DFT results

Crystal & Space group & Case & Functional & Result \\
\hline
Pnma Ni2Si(101) on P-3m1 SrZn2P2(0001) & - & - & r2SCAN+rVV10 & shortest distance across 2.25 Å; interface dipole 0.739 eV \\
In0.25Al0.6875Ga0.0625As/GaAs0.6875Sb0.3125 on GaAs0.6875Sb0.3125(001) & - & - & HSE06 with spin–orbit coupling & electron barrier from the first layer into the second -0.387 eV; hole barrier from the first layer into the second -0.682 eV; calculated first layer's gap 1.89 eV; calculated second layer's gap 0.819 eV \\
interface of Ga0.375In0.625As with Ga0.5625In0.4375As, (001) orientation, at the in-plane lattice constant of In0.375Al0.625As & - & - & HSE06 with spin–orbit coupling & electron barrier from the first layer into the second 0.0937 eV; hole barrier from the first layer into the second 0.0682 eV; calculated first layer's gap 0.557 eV; calculated second layer's gap 0.719 eV \\
TcCoIn & I4mm, no. 107 & (001)-oriented surface & r2SCAN meta-GGA & surface energy 1.4 J/m² \\